First-principles data

Calculations on a (010) slab of KLi₂Sb (thickness t ≈ 14 Å (ordered-cell indices), In substitution at the outermost Li sites) with r²SCAN yield a conduction band minimum below the vacuum level of 3.36 eV.